Computed values

With HLE17, we obtain for the (10-10) surface of YScIr (P-62m) (18.3 Å film) a theoretical VBM–CBM gap of 0.00 eV.
Calculations on a hafnium-on-tantalum substitution (Hf(Ta)) (site 2 of 2) in Ta4SrO11 (P6_322) (1/8 substitution) with LDA yield a net spin magnetization integrated over the cell of 1.001 μB and a largest single-site spin moment (m_max) of 0.339 μB.
Calculations on Sn6InRh4(001) surface (I-42m) (slab thickness = 4.8 Å) with HISS yield a theoretical VBM–CBM gap of 0.00 eV.
Calculations on a calcium-on-strontium substitution (Ca(Sr)) (3-fold site) in Sr2ZnAsBi (P-1) (1/12 substitution) with PET-MAD-S 1.6 (machine-learned potential) yield a ΔE_sub of 0.20 eV.
Calculations on Al6Ni3Co2Ru (P2/m) with r2SCAN yield an electronic density of states near the Fermi level (within about 0.4 eV) of 0.346 states/eV per atom, a spin polarization near the Fermi level of 19.53 % and a largest single-site spin moment (m_max) of 0.590 μB.
Calculations on ZrTiO (P3m1) with HISS+SOC yield a theoretical VBM–CBM gap of 0.00 eV.
With PBEsol, we obtain for Ru substituting for Ir (next to 6 Ir, 4 Mg and 4 Zr) in MgZr2Ir3 (P4/mmm) (1 in 12) an electronic density of states near the Fermi level (within about 0.4 eV) of 0.492 states/eV per atom.
Calculations on Bi substituting for Pb in Y3PbC (Pm-3m) (1 in 8) with r2SCAN yield a lattice parameter along the a axis of 4.910 Å, a mean distance between the dopant and its 12 nearest neighbours of 3.487 Å and a relative change in volume per atom of -0.022 %.
Calculations on a (110) film of TmTl (about 11 Å thick, with Hg for the outermost Tl) with PBEsol yield an electronic density of states near the Fermi level (within about 0.2 eV) of 4.842 states/eV per atom, a spin polarization near the Fermi level of -90.61 % and a largest single-site spin moment (m_max) of 1.243 μB.
With PBEsol, we obtain for a germanium-on-aluminum substitution (Ge(Al)) (site 3 of 3) in Al5Cu (P-3m1) (1/20 substitution) an electronic density of states near the Fermi level (within about 0.4 eV) of 0.390 states/eV per atom.
With HSE06, we obtain for a neutral scandium antisite on the magnesium site (Sc(Mg)) (next to 8 Mg and 4 Sc) in Sc4Mg5 (I4/mmm) (in the scandium-rich limit, using a cell of 27 atoms) (remark: doubtful: it includes the strain energy of another functional's geometry) an E_form of 0.66 eV.
With r2SCAN, we obtain for Ni3Co3Fe(10-10) surface (P6_3/m) (slab thickness = 11.3 Å) a net magnetic moment μ of 1.52 Bohr magnetons per atom.